Calculated properties

crystal & space group & system & functional & cubic anharmonic force as a percentage of the harmonic force at classical thermal displacements & four-phonon share of heat-carrying phonon scattering in per cent & tunnelling contribution as a percentage of thermal conductivity \\
\hline
UTm$_{6}$O$_{12}$ & No. 148 & 300 K & DFT-r2SCAN & 14 & 14 & 8 \\